Relaxed structures from a DFT study of these cases:
- N on O's site with added H near the interface of amorphous Al2O3 on amorphous In3GaZn2O8
- N on O's site near the interface of amorphous Al2O3 on amorphous In3GaZn2O8

They can include metastable forms and reference structures, such as a clean host or a free molecule. Learned potentials proposed many of the starting structures, and made any amorphous part.

A periodic cell (Al52Ga10HIn30NO157Zn20), relaxed in r2SCAN:
271
Lattice="11 0 0 0 11 0 0 0 26.1985" pbc="T T T"
O 7.528 9.485 0.235
O 0.322 10.075 0.204
In 8.223 3.527 0.401
In 2.542 3.755 0.638
O 5.534 7.165 0.613
Zn 6.929 0.245 0.824
Zn 3.581 0.361 0.77
O 9.207 5.199 0.997
Ga 5.715 5.275 1.047
In 3.46 7.463 1.095
In 9.379 9.118 1.079
O 5.958 3.193 1.157
O 1.306 7.737 1.154
O 3.837 5.226 1.409
In 0.073 6.036 1.416
Zn 0.03 2.446 1.625
O 9.163 2.258 1.723
O 3.256 9.687 1.718
O 3.273 2.056 1.909
Zn 1.323 9.719 1.959
O 1.022 4.001 2.27
O 5.832 0.131 2.428
O 9.404 7.508 2.41
O 0.853 0.816 2.553
O 8.826 10.542 2.56
Zn 8.435 5.738 2.706
In 5.305 2.135 2.815
O 6.504 5.637 2.755
O 3.93 7.267 3.156
Zn 4.107 5.21 3.416
Ga 10.31 0.121 3.477
Ga 2.322 1.562 3.476
Zn 8.833 2.749 3.546
In 4.279 9.495 3.542
O 0.533 6.526 3.603
O 0.213 9.463 3.613
O 7.132 1.977 3.964
O 9.409 4.527 4.006
Ga 10.149 7.753 4.119
O 4.682 3.553 4.222
Zn 2.275 7.157 4.24
O 6.145 8.932 4.159
In 7.25 10.71 4.164
O 3.571 0.425 4.261
In 0.623 4.453 4.318
O 10.025 1.515 4.593
In 6.393 6.906 4.569
O 2.638 5.333 4.834
O 1.751 2.595 4.894
O 8.5 7.143 5.03
O 2.907 8.777 5.13
Zn 1.125 9.513 5.387
O 8.807 10.174 5.604
In 6.3 2.876 5.665
O 6.809 5.004 5.695
O 10.796 8.122 5.873
O 6.294 0.465 5.991
Zn 4.278 0.467 6.071
In 8.929 5.04 6.057
In 3.156 3.901 6.158
O 0.064 4.864 6.291
O 5.245 7.056 6.34
In 9.191 1.063 6.472
Zn 1.206 1.597 6.56
O 4.482 2.359 6.604
O 8.148 2.97 6.736
In 8.866 8.43 6.893
O 1.192 10.669 6.88
Zn 0.456 6.587 7.012
In 3.763 8.232 7.061
Zn 5.875 5.534 7.34
O 10.639 1.958 7.575
O 4.278 10.248 7.645
O 2.125 2.912 7.734
O 9.361 6.461 7.662
N 1.824 7.72 7.862
In 6.423 10.761 8.012
O 4.228 4.737 8.11
O 7.294 8.828 8.225
Ga 1.012 9.439 8.247
O 8.363 0.579 8.357
In 4.017 2.584 8.691
O 5.973 1.752 8.853
In 7.829 2.773 8.851
O 6.885 4.829 8.927
O 10.22 9.208 8.873
In 0.404 3.093 9.095
Zn 8.675 5.635 9.259
O 4.658 8.099 9.301
Zn 1.99 7.084 9.626
O 9.476 3.887 9.713
H 4.126 7.446 9.803
O 1.788 9.779 9.9
In 3.883 10.157 9.887
O 3.235 1.161 10.004
In 9.365 0.069 10.082
In 5.018 5.114 10.099
In 6.724 8.341 10.219
O 5.988 10.372 10.249
O 1.854 3.8 10.414
Ga 10.185 8.084 10.398
O 10.829 1.46 10.455
O 8.555 7.191 10.491
Zn 1.469 0.529 10.687
O 4.699 3.204 10.737
O 8.001 1.637 10.846
O 0.458 6.836 10.773
Zn 6.009 1.505 10.875
O 3.292 6.385 10.88
O 6.073 6.457 11.265
Ga 3.048 2.769 11.55
O 9.85 9.54 11.557
In 9.32 2.875 11.835
In 1.447 5.29 11.931
O 3.752 9.51 12.024
Zn 7.966 6.281 12.181
O 2.131 1.347 12.345
In 4.523 7.453 12.316
O 10.872 3.977 12.497
O 6.321 8.646 12.541
O 5.311 1.254 12.682
O 8.034 4.452 12.651
O 3.003 4.159 12.807
Zn 5.487 10.376 12.781
O 10.045 1.38 13.34
Ga 9.929 8.959 13.318
O 8.71 7.544 13.512
Ga 0.866 1.436 13.632
In 2.45 9.432 13.628
O 0.622 8.344 13.744
O 3.414 7.487 13.99
O 0.923 5.629 14.084
Ga 5.893 2.043 14.201
Al 10.963 4.186 14.225
O 5.698 3.888 14.262
Al 7.544 4.165 14.319
Zn 3.861 4.468 14.401
O 7.702 2.372 14.512
In 7.143 8.506 14.545
O 1.325 10.919 14.565
O 6.31 10.411 14.66
O 0.968 2.86 14.781
O 9.395 9.899 14.836
Al 0.746 7.076 14.981
In 9.165 1.055 15.237
O 9.47 4.438 15.161
O 7.298 5.672 15.365
O 3.077 9.364 15.695
O 5.242 1.554 15.924
O 4.052 5.763 15.912
O 10.211 7.237 15.888
Al 3.651 7.624 15.851
O 5.63 7.668 15.901
Al 8.961 5.973 16.005
O 1.935 6.895 16.235
Al 6.136 0.044 16.277
O 3.02 3.523 16.293
Al 9.76 8.944 16.328
Al 1.838 10.504 16.259
Al 5.773 5.837 16.386
Al 1.246 2.629 16.552
O 8.076 8.427 16.617
O 10.406 2.039 16.723
Al 2.374 5.191 16.694
O 7.821 0.365 16.787
O 2.086 1.12 16.867
O 0.29 9.712 16.927
Al 4.543 2.851 16.958
O 0.649 4.329 17.026
O 5.731 4.168 17.223
Al 9.772 3.596 17.341
O 5.489 9.833 17.382
Al 6.527 8.267 17.477
O 8.877 5.178 17.589
O 8.036 2.88 17.796
O 3.864 7.745 17.86
O 6.594 6.413 17.958
Al 7.251 4.44 18.123
O 2.59 10.241 18.209
Al 7.901 1.226 18.33
Al 4.088 9.398 18.349
O 2.54 5.306 18.448
O 4.199 2.025 18.455
Al 2.537 1.122 18.707
Al 0.828 9.625 18.666
O 1.425 2.582 18.752
Al 2.698 6.969 18.941
Al 1.086 4.385 19.07
O 6.454 0.618 19.161
O 10.195 3.507 19.155
O 1.314 8.008 19.157
O 6.804 8.562 19.236
O 10.135 9.11 19.26
O 9.311 0.891 19.353
O 0.025 5.774 19.44
O 0.785 0.225 19.531
Al 10.869 1.862 19.495
Al 7.185 6.83 19.685
O 7.468 4.751 19.872
Al 9.412 5.055 19.921
Al 10.64 7.455 19.901
Al 5.057 1.564 19.971
O 8.897 6.828 20.02
O 4.51 9.381 20.139
Al 6.355 10.014 20.285
Al 9.448 10.365 20.256
O 3.323 0.9 20.403
O 3.404 6.803 20.547
O 1.81 4.323 20.886
O 5.903 6.417 20.864
O 5.884 2.856 20.968
O 7.944 10.232 21.07
O 0.419 1.923 21.24
Al 6.104 4.661 21.314
Al 4.796 7.788 21.3
Al 0.93 0.212 21.443
O 5.54 0.387 21.383
O 2.046 9.84 21.536
Al 3.764 10.501 21.483
O 9.801 4.659 21.613
Al 2.908 5.514 21.632
O 0.112 7.456 21.618
O 10.388 10.424 21.724
O 6.137 8.808 21.969
Al 1.335 3.113 22.078
O 4.328 4.596 22.2
Al 6.474 1.699 22.305
Al 1.663 8.173 22.385
Al 0.068 5.777 22.512
O 3.588 8.292 22.582
O 8.137 2.301 22.684
Al 7.52 9.595 22.66
O 7.146 4.868 22.825
O 1.847 6.317 22.792
O 2.726 2.43 22.997
Al 8.783 4.103 22.959
O 0.594 4.057 23.323
O 3.944 10.929 23.295
O 0.978 0.437 23.42
Al 10.418 10.021 23.424
Al 4.106 3.418 23.509
O 8.944 8.919 23.473
O 6.988 0.099 23.567
O 5.55 2.403 23.686
O 9.781 5.903 23.763
Al 2.611 0.876 23.874
O 0.706 8.822 23.858
O 4.956 6.439 24.075
Al 6.505 5.767 24.233
Al 4.094 7.908 24.21
Al 8.508 1.521 24.263
Al 9.201 7.393 24.418
Al 5.371 10.806 24.353
O 9.797 0.337 24.566
O 9.299 3.37 24.594
O 7.504 7.123 24.838
O 5.334 9.101 24.817
Al 0.028 3.862 24.959
O 3.967 3.397 25.292
O 2.766 8.044 25.342
Al 0.493 0.618 25.366
O 2.31 0.635 25.552
Al 5.645 2.591 25.595
O 6.546 4.608 25.575
Al 0.973 8.415 25.622
O 7.424 1.792 25.657
O 5.148 0.771 25.829
O 10.217 7.776 25.802
Al 6.502 8.219 25.826
O 0.412 2.344 25.86
O 0.98 4.963 25.961

A periodic cell (Al52Ga10HIn30NO157Zn20), relaxed in r2SCAN:
271
Lattice="11 0 0 0 11 0 0 0 26.1985" pbc="T T T"
O 7.548 9.497 0.246
O 0.339 10.094 0.211
In 8.246 3.538 0.399
In 2.557 3.784 0.617
O 5.556 7.186 0.617
Zn 6.923 0.259 0.787
Zn 3.595 0.368 0.76
O 9.217 5.221 0.995
Ga 5.741 5.297 1.039
O 5.989 3.213 1.147
In 3.481 7.482 1.093
In 9.405 9.147 1.082
O 1.326 7.761 1.156
O 3.862 5.244 1.4
In 0.083 6.069 1.393
Zn 0.052 2.461 1.615
O 9.186 2.277 1.732
O 3.279 9.705 1.73
O 3.309 2.076 1.885
Zn 1.343 9.733 1.969
O 1.035 4.037 2.239
O 5.878 0.145 2.424
O 9.449 7.535 2.418
O 0.868 0.835 2.559
O 8.889 10.554 2.591
Zn 8.461 5.763 2.71
In 5.358 2.147 2.797
O 6.529 5.656 2.752
O 3.951 7.281 3.153
Ga 2.365 1.573 3.436
Zn 4.141 5.211 3.402
Ga 10.355 0.131 3.532
Zn 8.888 2.746 3.563
O 0.573 6.57 3.621
In 4.287 9.477 3.565
O 0.279 9.488 3.669
O 7.183 1.978 3.979
O 9.44 4.538 3.997
Ga 10.183 7.781 4.138
In 7.282 10.704 4.138
O 3.581 0.419 4.243
O 4.737 3.556 4.193
O 6.166 8.939 4.169
In 0.657 4.505 4.279
Zn 2.329 7.163 4.282
In 6.417 6.91 4.575
O 10.093 1.525 4.672
O 1.798 2.65 4.818
O 2.673 5.329 4.811
O 8.535 7.149 5.022
O 2.973 8.761 5.196
Zn 1.196 9.438 5.434
O 8.849 10.16 5.572
In 6.319 2.915 5.651
O 6.849 5.013 5.693
O 10.821 8.137 5.92
Zn 4.376 0.535 5.997
O 6.368 0.482 6.008
In 8.957 5.03 6.05
In 3.173 3.97 6.21
O 0.092 4.812 6.28
O 5.215 6.986 6.305
Zn 1.01 1.847 6.369
In 9.074 1.038 6.49
O 4.496 2.401 6.594
O 8.158 2.974 6.764
In 8.863 8.416 6.896
O 1.44 10.627 7.007
Zn 0.455 6.528 7.07
In 3.833 8.175 7.191
H 2.415 10.654 7.182
Zn 5.892 5.522 7.35
O 10.65 1.722 7.612
O 4.164 10.31 7.563
O 2.072 2.91 7.688
O 9.372 6.429 7.65
N 1.836 7.639 7.886
In 6.36 10.751 8.037
O 4.193 4.734 8.085
O 7.198 8.784 8.1
Ga 0.96 9.265 8.344
O 8.302 0.55 8.39
In 3.951 2.554 8.694
O 10.16 9.163 8.838
O 5.916 1.741 8.857
In 7.758 2.772 8.879
O 6.846 4.825 8.933
In 0.369 2.994 9.1
Zn 8.662 5.605 9.254
O 4.5 8.069 9.332
O 9.458 3.843 9.672
Zn 2.242 7.149 9.693
O 1.742 9.711 9.945
In 3.863 10.069 9.914
O 3.207 1.078 9.966
In 9.286 0.048 10.127
In 4.897 5.159 10.086
In 6.578 8.241 10.069
O 5.994 10.33 10.213
O 1.823 3.712 10.4
O 8.499 7.184 10.438
Ga 10.157 8.029 10.397
O 10.783 1.406 10.473
Zn 1.436 0.479 10.683
O 4.632 3.207 10.709
O 0.491 6.844 10.697
Zn 5.943 1.503 10.874
O 7.942 1.647 10.858
O 3.212 6.237 11.049
O 6.034 6.439 11.238
O 9.827 9.509 11.536
Ga 3.012 2.73 11.568
In 9.273 2.869 11.852
In 1.414 5.261 11.895
O 3.723 9.537 12.041
Zn 7.896 6.308 12.153
O 2.103 1.287 12.334
In 4.468 7.475 12.257
O 10.839 3.963 12.48
O 8.011 4.471 12.637
O 6.265 8.617 12.565
O 5.281 1.243 12.681
Zn 5.476 10.361 12.797
O 2.901 4.051 12.861
O 10.019 1.366 13.329
Ga 9.903 8.949 13.308
O 8.684 7.538 13.498
Ga 0.842 1.428 13.622
In 2.425 9.437 13.639
O 0.6 8.346 13.735
O 3.407 7.508 13.985
O 0.899 5.627 14.062
Ga 5.877 2.046 14.191
O 5.682 3.891 14.246
Al 10.945 4.186 14.209
Al 7.526 4.175 14.305
Zn 3.849 4.483 14.366
O 7.689 2.377 14.49
In 7.106 8.489 14.533
O 1.296 10.921 14.576
O 6.314 10.418 14.661
O 0.927 2.848 14.776
O 9.385 9.9 14.825
Al 0.733 7.071 14.962
O 9.452 4.44 15.147
In 9.15 1.056 15.232
O 7.278 5.674 15.362
O 3.059 9.371 15.708
Al 3.634 7.627 15.834
O 5.232 1.56 15.918
O 4.037 5.758 15.893
O 10.199 7.237 15.874
O 5.611 7.67 15.909
Al 8.947 5.975 15.992
O 1.919 6.892 16.221
Al 6.129 0.05 16.274
O 2.997 3.519 16.297
Al 9.747 8.943 16.311
Al 1.815 10.507 16.262
Al 5.755 5.841 16.382
Al 1.23 2.631 16.541
O 8.064 8.426 16.608
O 10.387 2.039 16.729
Al 2.364 5.191 16.683
O 7.812 0.374 16.787
O 2.065 1.122 16.874
O 0.272 9.711 16.932
Al 4.527 2.856 16.95
O 0.633 4.327 17.029
O 5.715 4.174 17.222
Al 9.761 3.602 17.34
O 5.482 9.841 17.382
Al 6.518 8.272 17.471
O 8.868 5.185 17.581
O 8.022 2.89 17.796
O 3.853 7.749 17.856
O 6.585 6.414 17.958
Al 7.24 4.452 18.117
O 2.579 10.248 18.22
Al 7.896 1.235 18.327
Al 4.077 9.402 18.339
O 2.531 5.312 18.44
O 4.191 2.027 18.451
Al 2.528 1.129 18.705
Al 0.817 9.628 18.667
O 1.418 2.587 18.765
Al 2.69 6.973 18.935
Al 1.079 4.39 19.061
O 6.451 0.626 19.163
O 10.183 3.514 19.157
O 1.307 8.012 19.16
O 6.801 8.569 19.232
O 10.13 9.115 19.272
O 9.302 0.902 19.357
O 0.021 5.778 19.445
O 0.771 0.228 19.536
Al 10.861 1.871 19.496
Al 7.183 6.838 19.679
O 7.463 4.757 19.869
Al 9.407 5.061 19.921
Al 10.636 7.46 19.904
Al 5.051 1.571 19.965
O 8.894 6.833 20.023
O 4.509 9.39 20.135
Al 6.355 10.024 20.277
Al 9.449 10.377 20.258
O 3.318 0.909 20.406
O 3.404 6.813 20.541
O 1.816 4.333 20.881
O 5.904 6.429 20.863
O 5.88 2.866 20.962
O 7.943 10.238 21.067
O 0.416 1.931 21.244
Al 6.108 4.673 21.306
Al 4.797 7.8 21.29
Al 0.929 0.22 21.437
O 5.54 0.396 21.384
O 2.045 9.849 21.54
Al 3.764 10.507 21.48
O 9.799 4.67 21.617
Al 2.912 5.524 21.626
O 0.112 7.465 21.622
O 10.385 10.439 21.73
O 6.137 8.816 21.973
Al 1.343 3.12 22.069
O 4.334 4.61 22.198
Al 6.477 1.711 22.291
Al 1.667 8.18 22.382
Al 0.074 5.784 22.509
O 3.593 8.301 22.578
O 8.141 2.306 22.676
Al 7.527 9.598 22.656
O 7.151 4.876 22.82
O 1.854 6.328 22.789
O 2.734 2.438 22.993
Al 8.782 4.1 22.952
O 0.605 4.066 23.313
O 3.947 10.934 23.294
O 0.98 0.446 23.427
Al 10.427 10.033 23.427
Al 4.115 3.426 23.499
O 8.952 8.929 23.477
O 7.005 0.109 23.568
O 5.559 2.409 23.679
O 9.806 5.913 23.777
Al 2.616 0.885 23.869
O 0.714 8.832 23.86
O 4.969 6.457 24.085
Al 6.519 5.782 24.226
Al 4.109 7.928 24.205
Al 8.506 1.515 24.251
Al 5.381 10.822 24.342
Al 9.221 7.405 24.421
O 9.803 0.345 24.573
O 9.305 3.381 24.587
O 7.522 7.134 24.838
O 5.352 9.118 24.817
Al 0.032 3.886 24.946
O 3.984 3.416 25.284
O 2.785 8.068 25.344
Al 0.5 0.638 25.361
O 2.32 0.653 25.551
Al 5.662 2.614 25.584
O 6.563 4.621 25.566
Al 0.992 8.436 25.622
O 7.437 1.806 25.653
O 5.163 0.786 25.823
O 10.235 7.791 25.811
Al 6.522 8.234 25.823
O 0.423 2.366 25.853
O 0.992 4.99 25.942

A periodic cell (Al52Ga10HIn30NO157Zn20), relaxed in r2SCAN:
271
Lattice="11 0 0 0 11 0 0 0 26.1985" pbc="T T T"
O 7.535 9.487 0.238
O 0.332 10.081 0.206
In 8.23 3.533 0.398
In 2.546 3.754 0.64
O 5.537 7.168 0.614
Zn 6.94 0.252 0.818
Zn 3.59 0.358 0.773
O 9.216 5.202 0.997
Ga 5.718 5.276 1.048
In 3.465 7.466 1.103
In 9.39 9.126 1.081
O 5.96 3.199 1.154
O 1.312 7.742 1.156
O 3.84 5.229 1.411
In 0.082 6.04 1.42
Zn 0.037 2.435 1.626
O 9.168 2.259 1.713
O 3.264 9.687 1.728
O 3.275 2.056 1.907
Zn 1.33 9.725 1.966
O 1.029 3.99 2.275
O 5.843 0.134 2.422
O 9.424 7.509 2.407
O 0.857 0.81 2.563
O 8.839 10.546 2.561
Zn 8.441 5.747 2.703
In 5.309 2.135 2.809
O 6.511 5.64 2.754
O 3.94 7.263 3.166
Zn 4.107 5.204 3.418
Ga 10.315 0.113 3.5
Ga 2.326 1.568 3.477
Zn 8.847 2.753 3.536
O 0.553 6.524 3.603
O 0.224 9.459 3.623
In 4.279 9.493 3.557
O 7.143 1.99 3.95
O 9.415 4.532 4.004
Ga 10.17 7.748 4.116
O 4.687 3.547 4.215
O 6.149 8.942 4.174
In 7.253 10.721 4.151
O 3.586 0.437 4.255
In 0.624 4.45 4.319
Zn 2.295 7.152 4.272
O 10.034 1.527 4.597
In 6.389 6.908 4.566
O 2.637 5.319 4.835
O 1.75 2.584 4.907
O 8.505 7.142 5.015
O 2.92 8.781 5.146
Zn 1.136 9.5 5.4
O 8.826 10.187 5.575
In 6.312 2.887 5.652
O 6.811 5.011 5.704
O 10.807 8.103 5.878
O 6.309 0.497 5.978
Zn 4.287 0.509 6.058
In 8.935 5.049 6.05
In 3.133 3.894 6.17
O 0.068 4.861 6.297
O 5.199 7.026 6.307
In 9.185 1.069 6.469
Zn 1.198 1.567 6.566
O 4.5 2.398 6.62
O 8.157 2.981 6.74
In 8.863 8.437 6.856
O 1.176 10.646 6.9
Zn 0.476 6.572 7.04
In 3.804 8.27 7.094
Zn 5.812 5.517 7.323
O 10.635 1.947 7.588
O 4.271 10.303 7.628
O 2.128 2.875 7.742
O 9.356 6.472 7.66
N 1.835 7.69 7.888
In 6.41 10.776 7.999
O 4.161 4.766 8.144
O 7.226 8.807 8.114
Ga 1.007 9.393 8.255
O 8.353 0.577 8.352
In 4.013 2.578 8.709
In 7.828 2.787 8.847
O 10.181 9.223 8.818
O 5.974 1.753 8.85
O 6.827 4.809 8.91
In 0.418 3.07 9.103
Zn 8.558 5.651 9.197
O 4.466 8.057 9.353
Zn 2.554 7.146 9.544
O 9.499 3.955 9.706
O 1.753 9.757 9.91
In 3.873 10.108 9.882
O 3.255 1.136 10.048
In 9.345 0.097 10.085
In 4.955 5.136 10.11
In 6.552 8.273 10.057
O 5.997 10.349 10.226
H 10.758 5.927 10.338
Ga 10.063 8.125 10.317
O 1.888 3.691 10.449
O 8.457 7.217 10.427
O 10.82 1.466 10.467
Zn 1.441 0.488 10.69
O 4.716 3.203 10.726
O 0.253 6.697 10.667
O 8.003 1.68 10.829
Zn 6.016 1.5 10.862
O 3.172 6.269 11.084
O 6.023 6.461 11.248
O 9.868 9.537 11.528
Ga 3.116 2.604 11.566
In 9.318 2.915 11.836
In 1.596 5.157 11.999
O 3.73 9.549 12.033
Zn 7.891 6.325 12.153
In 4.478 7.506 12.277
O 2.117 1.218 12.369
O 10.86 4.054 12.48
O 8.018 4.484 12.618
O 6.275 8.63 12.573
O 5.296 1.265 12.669
Zn 5.489 10.379 12.778
O 3.024 3.916 12.893
O 10.035 1.407 13.322
Ga 9.927 8.946 13.298
O 8.694 7.555 13.478
Ga 0.852 1.412 13.641
In 2.438 9.47 13.638
O 0.628 8.316 13.681
O 3.398 7.52 13.99
O 1.02 5.588 14.116
Ga 5.902 2.057 14.187
Al 10.969 4.197 14.22
O 5.72 3.901 14.255
Al 7.559 4.189 14.298
Zn 3.877 4.429 14.432
O 7.713 2.387 14.485
In 7.123 8.505 14.532
O 1.265 10.9 14.603
O 6.333 10.438 14.652
O 0.945 2.849 14.772
O 9.41 9.902 14.814
Al 0.779 7.074 14.948
O 9.459 4.474 15.1
In 9.16 1.061 15.225
O 7.293 5.694 15.351
O 3.079 9.389 15.703
O 10.226 7.241 15.838
Al 3.649 7.641 15.841
O 5.247 1.57 15.915
O 4.047 5.771 15.9
O 5.625 7.681 15.906
Al 8.961 5.989 15.981
O 1.932 6.92 16.241
Al 6.14 0.058 16.271
O 3.014 3.529 16.298
Al 9.77 8.942 16.302
Al 1.827 10.505 16.282
Al 5.771 5.849 16.377
Al 1.237 2.635 16.544
O 8.089 8.418 16.601
O 10.394 2.051 16.718
Al 2.366 5.205 16.683
O 7.826 0.376 16.785
O 2.076 1.129 16.874
O 0.282 9.707 16.943
Al 4.543 2.859 16.959
O 0.64 4.332 17.02
O 5.729 4.18 17.218
Al 9.77 3.598 17.364
O 5.496 9.845 17.377
Al 6.537 8.276 17.47
O 8.88 5.181 17.559
O 8.033 2.889 17.805
O 3.867 7.755 17.858
O 6.601 6.419 17.953
Al 7.253 4.457 18.114
O 2.587 10.248 18.213
Al 7.905 1.232 18.331
Al 4.092 9.408 18.341
O 2.535 5.316 18.441
O 4.2 2.03 18.454
Al 2.534 1.132 18.712
Al 0.824 9.628 18.68
O 1.423 2.592 18.763
Al 2.701 6.978 18.937
Al 1.09 4.394 19.075
O 6.458 0.624 19.161
O 10.191 3.513 19.167
O 1.316 8.011 19.167
O 6.813 8.571 19.23
O 10.139 9.115 19.282
O 9.314 0.899 19.358
O 0.023 5.777 19.444
O 0.786 0.232 19.541
Al 10.871 1.869 19.509
Al 7.189 6.838 19.682
O 7.475 4.76 19.866
Al 9.413 5.06 19.938
Al 10.643 7.459 19.911
Al 5.061 1.57 19.97
O 8.9 6.833 20.027
O 4.514 9.389 20.135
Al 6.36 10.021 20.283
Al 9.452 10.375 20.265
O 3.327 0.908 20.404
O 3.409 6.809 20.544
O 1.815 4.332 20.888
O 5.908 6.425 20.861
O 5.89 2.864 20.965
O 7.946 10.239 21.073
O 0.422 1.931 21.251
Al 6.109 4.669 21.312
Al 4.8 7.795 21.296
O 5.544 0.395 21.384
Al 0.933 0.22 21.456
O 2.05 9.846 21.539
Al 3.769 10.507 21.483
O 9.807 4.662 21.625
Al 2.915 5.522 21.633
O 0.116 7.458 21.627
O 10.389 10.436 21.735
O 6.141 8.813 21.966
Al 1.343 3.121 22.082
O 4.335 4.602 22.198
Al 6.478 1.707 22.303
Al 1.669 8.179 22.388
Al 0.077 5.781 22.523
O 3.594 8.297 22.582
O 8.141 2.303 22.685
Al 7.523 9.598 22.661
O 7.152 4.873 22.824
O 1.857 6.324 22.796
O 2.736 2.437 22.996
Al 8.785 4.102 22.964
O 0.607 4.065 23.329
O 3.951 10.933 23.295
O 0.988 0.445 23.425
Al 10.419 10.021 23.431
Al 4.113 3.426 23.509
O 8.946 8.92 23.474
O 6.995 0.102 23.57
O 5.556 2.41 23.685
O 9.791 5.906 23.774
Al 2.622 0.884 23.877
O 0.714 8.828 23.861
O 4.961 6.441 24.075
Al 6.51 5.771 24.234
Al 4.1 7.911 24.211
Al 8.509 1.516 24.262
Al 9.206 7.396 24.423
Al 5.378 10.809 24.354
O 9.803 0.338 24.569
O 9.306 3.372 24.595
O 7.509 7.125 24.841
O 5.342 9.103 24.817
Al 0.034 3.867 24.963
O 3.972 3.403 25.292
O 2.775 8.05 25.346
Al 0.502 0.622 25.365
O 2.32 0.639 25.555
Al 5.649 2.595 25.594
O 6.553 4.611 25.573
Al 0.982 8.421 25.626
O 7.428 1.796 25.656
O 5.153 0.775 25.828
O 10.224 7.785 25.803
Al 6.507 8.222 25.83
O 0.423 2.347 25.861
O 0.986 4.967 25.967
